Computed values

* orthorhombic La$_{5}$FeAg$_{2}$ (#55): r²SCAN (remark: doubtful: it includes the strain energy of another functional's geometry) ΔE$_{f}$ -0.04 eV/atom
* orthorhombic PtOF$_{2}$ (#29): r²SCAN average electron effective mass 1.92 mₑ
* hexagonal Ba$_{3}$Sr$_{3}$As$_{4}$P$_{2}$ (#189), neutral arsenic on the phosphorus site, 36-atom host supercell, chemical potentials taken from the elemental phases: HSE (remark: doubtful: it includes the strain energy of another functional's geometry) E$_{form}$ -0.17 eV
* orthorhombic V$_{2}$B$_{3}$ (#63): r²SCAN ΔE$_{f}$ -0.84 eV/atom; vs expt.: formation enthalpy -82.5 kcal/mol (298 K)
* triclinic NbSeO$_{5}$ (#1), neutral missing oxygen atom (site 5 of 10), calculated in a cell of 28 atoms: DD-RSH-CAM calculated max. energy gap near E$_{F}$ 5.459 eV, calculated HOMO-LUMO gap 5.459 eV
* CaMnC2O6 (R-3), La substituting for Ca, 1 in 4: GGA-PBEsol calculated max. energy gap near E$_{F}$ 1.637 eV, calculated HOMO-LUMO gap 0.000 eV
* hexagonal Ti$_{4}$C$_{3}$As (#194): GGA-PBEsol bulk modulus B$_{0}$ 213 GPa
* HfTaGe (P4/nmm): GGA-PBEsol electronic DOS in a window of about ±0.2 eV centered on the Fermi energy 0.394 states/eV per atom
* hexagonal VCrIr$_{6}$ (#187): optB86b-vdW electronic DOS in a window of about ±0.4 eV centered on the Fermi energy 0.674 states/eV per atom
* orthorhombic YAlN$_{2}$ (#33), (010) surface, 10.5 Å thick: HSE calculated min. direct gap 3.012 eV
* face-centered cubic Pt, (311) surface, 9.5 Å thick: r2SCAN+SOC E$_{vac}$ − E$_{F}$ 5.56 eV; vs expt.: Pt (Fm-3m): work function 5.36 eV (average value)
* tetragonal Ti$_{3}$FeCoZn (#139): PET-OMat-S (machine-learned potential) Θ$_{D}$ (elastic) 408.2 K
* Fe2NiAs (I4/mmm), (100) surface, 3.5 Å film: GGA-PBEsol magnetic moment 1.48 μB/atom
* monoclinic Ir$_{2}$Ni$_{8}$Zn (#12), (001) surface, 10.9 Å thick: HISS magnetic moment 0.84 μB/atom
* trigonal Ba$_{3}$CaRu$_{2}$O$_{9}$ (#164): GGA-PBEsol electronic DOS in a window of about ±0.4 eV centered on the Fermi energy 0.589 states/eV per atom
* ZrNbNiP (P21/m), (010) surface, 5.3 Å film: r²SCAN E$_{vac}$ − E$_{F}$ 3.64 eV
* monoclinic HfLiAu$_{3}$Hg (#8): vdW-DF-cx (remark: doubtful: it includes the strain energy of another functional's geometry) mixing energy relative to HfAu$_{4}$Hg and HfLi$_{4}$Hg in the C2/m structure -132.8 meV per atom
* TaNbCo4 (P-6m2): TASK electronic DOS in a window of about ±0.4 eV centered on the Fermi energy 1.045 states/eV per atom, spin polarisation near the Fermi level -34.17 %, maximum local spin moment 1.820 Bohr magnetons
* monoclinic CdZn$_{5}$S$_{3}$Se$_{3}$ (#8), neutral sulfur on the selenium site (site 3 of 3), calculated in a cell of 36 atoms: r2SCAN+D4 calculated max. energy gap near E$_{F}$ 2.016 eV, calculated HOMO-LUMO gap 2.016 eV
* Ag4Al3 (R3): r2SCAN+rVV10 electronic DOS in a window of about ±0.4 eV centered on the Fermi energy 0.283 states/eV per atom
* Ca3Co4Ga2 (C2/m): r²SCAN minimum distance between any two atoms 2.362 angstrom
* hexagonal MgY$_{2}$N (#194), neutral yttrium on the magnesium site, calculated in a cell of 32 atoms: HSE electronic DOS in a window of about ±0.4 eV centered on the Fermi energy 0.722 states/eV per atom
* orthorhombic Li$_{2}$SrAsH (#63): r²SCAN ΔE$_{f}$ -0.88 eV/atom
* monoclinic Sc$_{4}$P$_{2}$SeS (#15): HSE calculated electronic band gap 0.00 eV